* short-circuited Cu(001)/PbTiO3(001)/Cu(001) capacitor with a tetragonal P4mm film, 17 cation planes thick, ending in TiO2, fcc Cu strained to fit the film, abrupt single-domain model: r2SCAN+rVV10 (remark: not checked against measurements) lower principal strain of the electrode to fit the film (positive if tensile) 8.7 %, higher principal strain of the electrode to fit the film (positive if tensile) 8.7 %
* Ru(0001)/m-HfO2(001) (P21/c)/Ru(0001) capacitor under short-circuit boundary conditions, 8 cation planes thick, clamped to the polar phase's lattice, twofold axis a along the polar phase's long axis, hcp Ru strained to fit the film, abrupt single-domain model: r2SCAN+rVV10 (remark: not checked against measurements) lower principal strain of the electrode to fit the film (positive if tensile) -6.4 %, higher principal strain of the electrode to fit the film (positive if tensile) 2.2 %
* short-circuited Ru(0001)/Pca2_1-ZrO2(111)/Ru(0001) heterostructure, 8 cation planes thick, hcp Ru strained to fit the film, abrupt single-domain model, polarization counted from cubic fluorite: r2SCAN+rVV10 (remark: not checked against measurements) lower principal strain of the electrode to fit the film (positive if tensile) 0.4 %, higher principal strain of the electrode to fit the film (positive if tensile) 3.1 %
* (001)-oriented polar orthorhombic HfO2 (space group Pca2_1) between short-circuited titanium-terminated TiN(111) electrodes, 10 cation planes thick, rock-salt TiN strained to fit the film, abrupt single-domain model, polarization counted from cubic fluorite: r2SCAN+rVV10 (remark: not checked against measurements) lower principal strain of the electrode to fit the film (positive if tensile) 0.7 %, higher principal strain of the electrode to fit the film (positive if tensile) 1.0 %